Computed values

Compound, Symmetry, Case, Functional, Result
AlGa₃In₂As₆, Pmm2, "neutral point defect In_Ga (site 2 of 2), 48-atom cell", DD-r2SCANH, calculated largest energy gap near the Fermi level 1.122 eV; calculated gap between the highest occupied and lowest unoccupied levels 1.122 eV
Ag6ZrSnSe8, Amm2, -, r2SCAN, mean Zr–neighbor distance (4 nearest neighbors) 2.549 angstrom